With transition-state theory on rev-vdW-DF2//r2SCAN+rVV10 (no better than guessing on published processes), we obtain for the initial uptake of bis(cyclopentadienyl)cobalt after the inhibitor acetic acid (100 Pa; a full layer wherever it stays) on bare Cu(111) versus methylated amorphous SiO2 (a model of SiOCH), with 2.8 Si-CH3 and 1.4 OH per nm² (precursor at 10 Pa) (remark: this method missed its lab check on sticking probabilities; first steps on ideal surfaces, not a film's selectivity; one patch of a glass that a learned potential made; the slab may have a lower form; this approach missed its lab check on selectivity; uptake on Cu(111) may be too low; uptake on SiOCH is rough) a log10 of the uptake rate ratio of Cu(111) to SiOCH at 350 °C of 9.2.